Computed values

At the LDA level, FePd in R-3m (at 1.5 GPa) (remark: doubtful: it includes the strain energy of another functional's geometry) shows a relative enthalpy ΔH (vs. CsCl-type) of -92.69 meV atom⁻¹.

At the MACE-MPA-0 (machine-learned potential) level, MnPt in P4/mmm (at 10 GPa, started as Cmmm) shows a relative enthalpy ΔH (vs. CsCl-type) of -26.51 meV atom⁻¹.